Calculated properties

Task: estimate the r²SCAN+rVV10 result for the reaction SiHCl3(g) → SiHCl2* + Cl* (dissociative adsorption) at the two atoms of one dimer (bare Si and bare Si) on Si(001)-(2×1):Br surface, apart from the reacting sites (A = 2.36 nm² per surface cell).
Answer: transition-state interatomic distance of the Si–Si bond made in the reaction 2.93 Å, d(Cl–Si) at the TS (bond formed) 2.25 Å, transition-state interatomic distance of the Si–Cl bond broken in the reaction 2.26 Å and lower bound on ν_imag at the transition state 82 1/cm